Calculated properties

Task: estimate the HISS result for a regular Al-O bond near the interface of Al2O3 on Al0.25Ga0.75N(0001) (1.6 Å into the amorphous Al2O3 from interface 1, the Ga face, (0001), of Al0.25Ga0.75N against Al2O3, total charge 0, reaction: among the atoms of Al-O + HF, a step that breaks O-Al, Al-F, O-H and Al-F and forms O-H, O-Al, Al-F and Al-F) (remark: one path at one site in one model; not checked against measurements).
Answer: ΔE$_{rxn}$ 2.08 eV

Task: estimate the PBEsol ΔSCF on HSE06 geometries result for a Ge atom (bonded to 4 Si at 2.35 to 2.39 Å; 2.7 Å into the Si0.75Ge0.25 from the interface) in a stack of nitrided SiO2 on Si0.75Ge0.25(110) strained to Si (remark: atoms' shifts narrowly missed their lab check; one small model of the interface).
Answer: ΔBE(Ge 2p) vs. the Si$_{0.75}$Ge$_{0.25}$ interior mean -0.06 eV, ΔE$_B$(Ge 2p, initial state) relative to the Si$_{0.75}$Ge$_{0.25}$ interior mean -0.09 eV and Ge 2p final-state shift vs. the mean BE inside the Si$_{0.75}$Ge$_{0.25}$ layer 0.03 eV

Task: estimate the LAK on r2SCAN geometries result for an O atom (bonded to 2 In and 1 Ga; 3.37 Å from the defect) at interstitial H (charge +1; as a hydroxyl; nearest metals Zn at 2.4 Å, Ga at 2.6 Å, Ga at 2.6 Å, In at 3.1 Å and Zn at 3.2 Å) in InGaZnO$_4$ (amorphous, low density, 5.53 g/cm³) (remark: such values missed their lab check; a learned potential made the glass).
Answer: ¹⁷O C_Q 4.83 MHz

Task: estimate the r2SCAN result for the Σ61 (11 1 0)[001] symmetric tilt grain boundary in bcc W.
Answer: maximum interstitial hole radius (hole center to nearest nucleus) 2.37 Å

Task: estimate the ωB97M-V//ωB97X-D3(BJ) result for formation of the S⁺ fragment ion from gaseous MoSCl$_3$⁺ by neutral loss of MoCl$_3$ (remark: not checked against measurements).
Answer: E$_{diss}$ at 0 K 5.77 eV

Q: What does HSE06 give for nitrogen substituting for oxygen together with added hydrogen near the amorphous HfO$_2$/amorphous InGaZn$_4$O$_7$ interface (at a depth of 6.7 Å in amorphous InGaZn$_4$O$_7$ from interface 1) (remark: one site in one model; shallow levels aren't counted; the passivant doesn't stay bonded at the defect; includes a wider rearrangement of the stack; its depth differs with its charge)?
A: The stable charge state at the VBM of amorphous InGaZn$_4$O$_7$ is 4 e and the stable charge state with the Fermi level at the conduction band minimum of a-InGaZn$_4$O$_7$ is 0.00 e.

Task: estimate the LC-ωPBE-D3(BJ)/SMD//B3LYP-D4 result for the aqueous cleavage of the B-O bond of B(OH)2-OSi(OH)3 (a cluster model of borosilicate glass) by water (helped by F⁻) (3 further explicit waters, etchant at 1 mol/L, associative path) (remark: this method missed its lab check).
Answer: ΔG of the product complex vs. separated reactants (25 °C) 7.9 kJ mol⁻¹

Q: What does ωB97M-V/C-PCM//B3LYP-D4 give for the splitting of the Si–O linkage of Si(NH$_2$)(OH)$_2$-OSiH$_3$ (a molecular model of silicon oxynitride) by a molecule of HF in aqueous media (with 3 extra explicit water molecules and 1 M etchant, via an associative route) (remark: this method missed its lab check)?
A: The G(INT3, adduct) − G(separated reactants) at 25 °C is 18.8 kJ mol⁻¹, the G(TS4) − G(separated reactants) for Si-O cleavage at 25 °C is 22.7 kJ mol⁻¹ and the ΔG of the product complex vs. separated reactants (25 °C) is -27.6 kJ mol⁻¹.

Task: estimate the LDA result for scandium-doped Hf$_{0.5}$Zr$_{0.5}$O$_2$ in the polar Pca2_1 phase, Sc on 6.25% of cation sites with compensating V_O on 1.56% of O sites ((111)-oriented film at +1% epitaxial strain, biaxial, one Hf$_{15}$Zr$_{15}$Sc$_2$O$_{63}$ special quasirandom structure, uniform switching through the Pbcm phase, oxygen ions passing through the cation planes) (remark: the same calculation in r2SCAN+rVV10 missed its lab check; real films switch at far lower fields).
Answer: intrinsic coercive field from max. dE/dP along the path, forward switching 18.7 MV/cm and E$_c$ (intrinsic, max. path slope, backward) 18.4 MV/cm

Q: What does HSE06 give for a N-on-B antisite defect paired with interstitial H in h-boron nitride [P6$_3$/mmc, No. 194] (at the experimental lattice parameters, charge state +1, C_3v symmetry)?
A: The H···A distance (A = nearest acceptor faced by the defect H, here N) is 1.86 Å and the nitrogen–hydrogen bond distance in the defect center is 1.045 Å.

Q: What does HSE06 on r2SCAN geometries give for a Ga atom (bonded to 5 O; 3.90 Å from the defect) at an O vacancy holding one H (charge +1; as H on metal; the missing O was bonded to 1 In, 1 Ga and 2 Zn; nearest metals In at 1.9 Å, Zn at 2.0 Å, Zn at 2.1 Å, Ga at 2.2 Å and Ga at 3.6 Å) in amorphous multicomponent oxide with In, Ga and Zn cations in a mole ratio of 2:1:1 (remark: such values missed their lab check; a learned potential made the glass)?
A: The quadrupole interaction constant C_Q of the ⁷¹Ga nucleus is 16.3 MHz.

Q: What does ωB97M-V//ωB97X-D3(BJ) give for the gas-phase dissociation VO(OMe)3 → V(OMe)3 + O (remark: not checked against measurements)?
A: The 0 K bond dissociation energy is 5.81 eV.

Q: What does ωB97M-V/SMD//B3LYP-D4 with 12 explicit outer waters give for [SiO(C$_6$H$_4$O$_2$)(OH)$_2$]²⁻ + C$_6$H$_6$O$_2$ ⇌ [Si(C$_6$H$_4$O$_2$)$_2$(OH)$_2$]²⁻ + H$_2$O in water (ligand, in any protonation state: catecholate) (remark: not checked against measurements, and ωB97M-V/SMD's mean absolute error on binding constants is 1.8 log units)?
A: The log K at 25 °C is 9.2 and the standard reaction free energy ΔG° at 25 °C is -52.3 kJ mol⁻¹.

Task: estimate the r2SCAN+rVV10 result for the reaction Zr* + 4 F* + Sn(acac)2(g) → Zr vacancy + ZrF3(acac)(g) + SnF(acac)(g) at a top Zr atom (originally bonded to 6 F) on amorphous ZrF$_4$ (a-ZrF$_4$) (1.39 nm² supercell) (remark: this method missed its lab check on which materials etch; one site of one small amorphous model).
Answer: overall reaction energy per atom removed 2.52 eV

Q: What does transition-state theory on rev-vdW-DF2//r2SCAN+rVV10 give for MoCl5 adsorbed on a full inhibitor layer of hexanethiol (bound by HexSH → C6H13* + S* + ½ H2; 2.6 per nm²), less one molecule per cell, on bare molybdenum(110) (surface cell area 1.54 nm²) (remark: not checked against measurements; its electronic state is in doubt; with estimated vibrations)?
A: The Arrhenius activation energy for molecular desorption (400 °C) is 5.77 eV, the log10 k$_{des}$ (k$_{des}$ in s⁻¹) for desorption of the intact molecule at 250 °C is -37.5, the log10 k$_{des}$ (k$_{des}$ in s⁻¹) for desorption of the intact molecule at 400 °C is -25.1 and the log10 k$_{des}$ (k$_{des}$ in s⁻¹) for desorption of the intact molecule at 550 °C is -17.3.

Task: estimate the optB86b-vdW on r2SCAN geometries result for interstitial Mn in dimolybdenum nitride [I4$_1$/amd, No. 141] (remark: not checked against measurements; the host's order may not be its lowest; the perfect host can distort, which makes this less sure; a lower, rearranged form of the interstitial may be missing).
Answer: E$_{sol}$(Mn) vs. bulk Mn 3.78 eV

Q: What does r2SCAN on r2SCAN+rVV10 geometries give for a C atom (bonded to 3 H and Si; one of 2 alike) of intact adsorbed SiMe2(NMe2)2 on hydroxylated monoclinic HfO2(-111), with 2.3 terminal OH and 2.3 bridging OH per nm² (coverage 0.76 per nm²)?
A: The ground-state QTAIM charge of C is -0.77 e, the Bader charge on core-ionised C, counting the hole's positive charge is -1.41 e, the gain in QTAIM electron population of the adsorbate due to the core hole (exaggerates the charge transfer) is 0.09 and the full span of initial-state C 1s XPS shifts within the set of like atoms (highest − lowest) is 0.21 eV.

Q: What does rev-vdW-DF2 on r2SCAN+rVV10 geometries give for one H2O molecule in amorphous silicon oxycarbide with 9% C and no H (modelled as Si42C10O64) (at one cell's bottleneck, in a ring of 7 Si and 7 O atoms, centred 2.28 Å from the nearest atom of the undisturbed glass, closest contact H to O 1.88 Å) (remark: not checked against measurements; the glass is a bond-switching model; for the intact gas, which may also react with the glass)?
A: The overall permeation barrier along the optimal minimum-energy path (MEP) through the glass, referenced to the isolated gas species is 0.22 eV and the diffusion energy barrier ΔE$_{diff}$ (top of the easiest pathway through the glass, with the lowest-energy site as zero) is 0.97 eV.

Task: estimate the transition-state theory on r2SCAN+rVV10 result for Mo(CO)6 adsorbed on a full inhibitor layer of (dimethylamino)trimethylsilane (bound by SiMe3(NMe2) + H* → SiC3H9* + C2H7N; 2.7 per nm²), less one molecule per cell, on a-Al$_2$O$_3$ slab with 7.2 surface OH per nm² (in-plane cell area 1.11 nm², pressure of the gas 10 Pa) (remark: not checked against measurements; one patch of a glass that a learned potential made; the slab has a lower form; with estimated vibrations).
Answer: log10 θ$_{mol}$,eq (fractional, non-reactive) at 250 °C -6.7

Q: What does r2SCAN+rVV10 give for the reaction [C4H9S]* + TiCl4 → Cl* + [C4H9S]TiCl3 at a full inhibitor layer of butanethiol (bound by BuSH + OH* → C4H9S* + H2O; 2.7 per nm²), less one molecule per cell, on a-TiO$_2$ slab with 4.1 surface OH per nm² (surface cell area 1.46 nm²) (remark: not checked against measurements; one patch of a glass that a learned potential made)?
A: The reaction energy to the fully separated products, referenced to the separated reactants is 0.24 eV.

Task: estimate the r2SCAN+rVV10 result for the P21/c monoclinic phase of Hf$_{0.5}$Zr$_{0.5}$O$_2$ with La dopants at 6.25% of cation sites and charge-neutralizing O vacancies at 1.56% of sites (in-plane lattice fixed to the polar phase's (001) plane at -3% biaxial strain, most stable orientation of this phase, one Hf$_{15}$Zr$_{15}$La$_2$O$_{63}$ special quasirandom structure) (remark: not checked against measurements).
Answer: mean static k value at fixed strain 18.2, static ε$_{zz}$ at fixed strain, z along the film normal, the long axis along z and the twofold axis normal to z 16.5, mean electronic dielectric constant 4.78, minimum principal value of the static relative permittivity tensor at fixed strain 16.0, intermediate principal static dielectric constant (strain-clamped) 18.9 and largest principal static ε$_r$ at constant strain 19.7

Task: estimate the ωB97M-V//r2SCAN+rVV10 result for the etch step (*Ge)2(*SiF)GeF + F2(g) → (*Ge)2GeF2 + *SiF2 (F2 breaking the Ge-Si dimer bond) on Si0.5Ge0.5(100)-(2×1), with one F on each dimer atom (1.22 nm² cell) (remark: not checked against measurements; one random arrangement of the alloy).
Answer: reaction energy from the separated reactants to the product -7.87 eV

Task: estimate the r2SCAN result for an O atom (neighbours In at 2.11 Å (which has 6 O), In at 2.12 Å (5 O), In at 2.25 Å (5 O), In at 2.26 Å (6 O)) in non-crystalline In-Ga oxide of metal composition In:Ga = 3:1 (melt-quench model no. 1, without defects) (remark: not checked against measurements; a learned potential made the glass).
Answer: initial-state O 1s binding energy relative to the average for oxygen in the defect-free film 0.35 eV

Task: estimate the DLPNO-CCSD(T)/CBS//B3LYP-D4 plus ωB97M-V/SMD solvation result for the aqueous cleavage of the Si-H bond of Si(SiH3)(CH3)(OH)-H (a cluster model of silicon with carbon) by OH⁻ (3 additional explicit waters, etchant concentration 1 mol/L, associative mechanism, alternative to the lowest-energy path located) (remark: this method missed its lab check).
Answer: Gibbs energy of activation at 25 °C taken as the largest increase from the reactants or any preceding minimum 65.4 kJ mol⁻¹

Q: What does r2SCAN give for tantalum [Im$\bar{3}$m, No. 229] (tensile axis ∥ [110], all other σ$_{ij}$ = 0)?
A: The stiffness of the softest long-wavelength acoustic mode at a tensile strain of 7.5% is 21.1 GPa.

Q: What does harmonic transition-state theory on RPBE//rev-vdW-DF2 give for the reaction CH3CH(C)NC(CH3)NCH(CH)CH3* → CH3CH(CH)NC(CH3)N* + CH3CHC* on Co(0001)?
A: The log10(k$_1$/s⁻¹), forward step, T = 200 °C is 5.2, the log10(k$_1$/s⁻¹), forward step, T = 300 °C is 6.7, the log10(k$_1$/s⁻¹), forward step, T = 400 °C is 7.7 and the common logarithm of the rate constant of the back reaction in s⁻¹ per site, at 300 °C and unit coverages is 0.6.

Q: What does scalar-relativistic ωB97M-V give for an isolated pair of neutral Al and Sn atoms (lowest electronic state found, head-on collision, by centre-of-mass energy) (remark: not checked against measurements; the basis may hold a barely bound electron too tightly)?
A: The closest-approach distance at 3000 eV is 0.3625 Å.

Task: estimate the LAK on r2SCAN geometries result for a 3C-SiC crystal (F-43m) with 3.0×10²¹ nitrogen atoms per cubic centimeter incorporated on 6.25% of its silicon sites (ordered neutral dopants, r2SCAN lattice parameters of the pristine host, site symmetry 3m, spin-orbit coupling neglected) (remark: not checked against measurements; the valence band edge is ill-defined).
Answer: theoretical mean height above the valence band edge of the majority-spin impurity band in the forbidden gap 1.17 eV, theoretical low-energy edge of the spin-majority impurity band (IB) in the forbidden gap, measured from the VB top 0.81 eV, theoretical top of the majority-spin in-gap impurity band relative to the VBM 1.41 eV, majority-spin in-gap impurity band (IB) filling factor 100 %, N character of the majority-spin in-gap impurity band 36 % and proportion of the impurity-induced majority-spin gap states on the nitrogen atom's nearest neighbours 34 %

Q: What does PBE0-D3(BJ) on r2SCAN+rVV10 geometries give for the reaction Mg-O + H2O → Mg-OH + H-O of one molecule with one Mg-O bond in amorphous MgAl2O4 (lowest found in a search over such bonds) (remark: barely checked against measurements; a learned potential made the glass; probably about 0.2 eV too low, to judge by coupled cluster on molecules; the search is unsure in glasses with a metal; the molecule may have easier ways to react)?
A: The TS energy (relative to the isolated molecule and bare glass) is -0.17 eV.

Task: estimate the rev-vdW-DF2 on r2SCAN+rVV10 geometries result for the reaction Si-Si + H2O → Si-OH + H-Si of one molecule with one Si-Si bond in hydrogenated silicon-rich silicon nitride (SRN, a-SiN:H, H atomic fraction 13%) represented by Si$_{52}$N$_{56}$H$_{16}$ (lowest value found among bonds of this type) (remark: barely checked against measurements; the glass is a bond-switching model; probably about 0.2 eV too low, to judge by coupled cluster on molecules).
Answer: TS energy (relative to the isolated molecule and bare glass) 0.29 eV

Task: estimate the LDA result for vacancy-compensated N-doped tetragonal HfO$_2$ (P42/nmc), with N on 6.25% of anion sites and vacancies on 3.12% of O sites (unstrained Hf$_{32}$O$_{58}$N$_4$ supercell) (remark: not checked against measurements; the tetragonal cell is distorted, and is tetragonal only on average).
Answer: mean electronic dielectric constant 5.37

Q: What does PBEsol ΔSCF on r2SCAN+rVV10 geometries give for an O atom (bonded to C and Si; one of 3 alike) of intact adsorbed Si(OEt)4 on bare Si(100), with buckled dimers (p(2×2)) (coverage 0.85 per nm²) (remark: not checked against measurements; at best metastable, as a reacted form is lower)?
A: The ΔE$_B$(O 1s) relative to O bound to C and Si in gaseous Si(OC₂H₅)₄ is 0.44 eV.